Within DFT-PBEsol, the (001) surface of Pt4NiCu4 (I4/mmm) (3.7 Å film) is found to have an E_vac − E_F of 5.28 eV.
Within DFT (r2SCAN), the (010) surface plane of Al5 Co6 Ta1 (Cmmm, no. 65) (6.1 Å film) (remark: doubtful) is found to have an E_vac − E_F of 4.87 eV.
The (001) surface plane of Al1 In6 Mg5 (Immm, no. 71) (13.6 Å film) was studied in DFT (r2SCAN), where its E_vac − E_F equals 3.99 eV.
The (100) surface plane of Ni5 Rh4 (I4/mmm, no. 139) (3.9 Å film) was studied in DFT (r2SCAN), where its E_vac − E_F equals 4.35 eV.
The (110) surface plane of Fe1 Ir2 Ni8 (C2/m, no. 12) (6.8 Å film) was studied in vdW-DF, where its E_vac − E_F equals 4.59 eV.
The (001) surface plane of Hf1 Ni4 P2 (P4_2/mnm, no. 136) (7.1 Å film) was studied in r²SCAN+rVV10, where its E_vac − E_F equals 4.68 eV.
The (110) surface plane of Al1 Pd5 Zn4 (P4/mmm, no. 123) (8.8 Å film) was studied in optB88-vdW, where its E_vac − E_F equals 4.57 eV.
Within hybrid DFT (HSE06), the (100) surface plane of Ag2 Al4 Ni1 (I4mm, no. 107) (5.7 Å film) (remark: doubtful: the cells may differ in a second way, such as a distortion that only some of them made, so their differences needn't come from the stated change) is found to have an E_vac − E_F of 4.25 eV.
The (110) surface plane of Co1 Ru1 Ta1 Zn1 (F-43m, no. 216) (4.2 Å film) was studied in DFT (r2SCAN), where its E_vac − E_F equals 4.73 eV.
The (110) surface plane of Mo1 Pt4 W1 (P4/mmm, no. 123) (5.8 Å film) was studied in rev-vdW-DF2, where its E_vac − E_F equals 5.41 eV.
Within DFT-PBEsol, the (110) surface plane of Ca1 Sc1 Se2 (P4/mmm, no. 123) (5.6 Å film) is found to have an E_vac − E_F of 2.88 eV.
Within DFT-PBEsol, the (110) surface plane of Mg1 Pt1 Rh1 Sc1 (F-43m, no. 216) (4.5 Å film) is found to have an E_vac − E_F of 4.03 eV.
The (001) surface plane of Hf5 Ru6 Ta1 (Immm, no. 71) (13.6 Å film) was studied in SG4, where its E_vac − E_F equals 4.23 eV.
Within optB88-vdW, the (010) surface plane of Ca3 Ni1 Pd1 (P2_1/m, no. 11) (6.2 Å film) is found to have an E_vac − E_F of 1.85 eV.
Within DFT-PBEsol, the (010) surface plane of Li1 O3 (Imm2, no. 44) (12.4 Å film) is found to have an E_vac − E_F of 6.26 eV.
The (110) surface plane of Ag5 Zr1 (P4/mmm, no. 123) (8.3 Å film) was studied in DFT (LDA), where its E_vac − E_F equals 4.08 eV.
Within r²SCAN+D4, the (100) surface plane of Al5 Sr1 Zn2 (Immm, no. 71) (10.4 Å film) is found to have an E_vac − E_F of 3.78 eV.
Within DFT (r2SCAN), the (110) surface plane of Cu1 Mn4 Ti5 (P4/mmm, no. 123) (6.3 Å film) (remark: doubtful) is found to have an E_vac − E_F of 4.41 eV.
The (100) surface plane of Ge2 Lu1 Mn2 (I4/mmm, no. 139) (7.7 Å film) was studied in hybrid DFT (HSE06) (remark: doubtful), where its E_vac − E_F equals 4.54 eV.
Within hybrid DFT (HSE06), the (100) surface plane of Ag2 Cu1 Sb1 Se4 (I-42m, no. 121) (14.3 Å film) is found to have an E_vac − E_F of 5.23 eV.
The (110) surface plane of In2 Ir1 (Fm-3m, no. 225) (4.5 Å film) was studied in hybrid DFT (HSE06), where its E_vac − E_F equals 4.24 eV.
The (10-10) surface plane of Rh2 Ta3 V3 (R32, no. 155) (8.0 Å film) was studied in hybrid DFT (HSE06), where its E_vac − E_F equals 4.00 eV.
The (11-20) surface of Ta2NbWC3 (R3m) (6.2 Å film) was studied in r²SCAN+SOC, where its E_vac − E_F equals 3.94 eV.
Within DFT (LDA), the (100) surface of AgSbSe3 (C2/m) (13.6 Å film) is found to have an E_vac − E_F of 5.51 eV.
Within DFT-PBEsol, the (010) surface plane of Al4 Ge2 La3 (C2/m, no. 12) (6.5 Å film) is found to have an E_vac − E_F of 3.88 eV.
Within DFT-PBEsol, the (110) surface plane of Ge1 Ni2 Si1 Ta2 (Pmc2_1, no. 26) (9.8 Å film) is found to have an E_vac − E_F of 5.06 eV.
The (100) surface plane of Mo8 Ti1 (C2/m, no. 12) (18.0 Å film) was studied in hybrid DFT (HSE06), where its E_vac − E_F equals 3.97 eV.
Within DFT (r2SCAN), the (10-10) surface plane of Co1 H1 O2 (R-3m, no. 166) (4.1 Å film) is found to have an E_vac − E_F of 6.38 eV.
Within vdW-DF-C09, the (010) surface plane of Mg5 Rh6 V1 (Cmmm, no. 65) (19.4 Å film) is found to have an E_vac − E_F of 3.73 eV.
Within r²SCAN+SOC, the (100) surface plane of Ba2 Cu1 N2 (I4/mmm, no. 139) (8.0 Å film) is found to have an E_vac − E_F of 1.72 eV.
Within r²SCAN+D3(BJ)-ATM, the (010) surface plane of Cu1 Ge2 P3 (Cc, no. 9) (5.7 Å film) (remark: doubtful) is found to have an E_vac − E_F of 5.19 eV.
Within hybrid DFT (HSE06), the (001) surface of Ir2In5 (C2/c) (3.8 Å film) is found to have an E_vac − E_F of 3.96 eV.